DFT results

Formula & Symmetry & Theory & Calculated energy gap [eV] \\
\hline
hexagonal CuMgP & P$\bar{6}$2m & LDA & 0.00 \\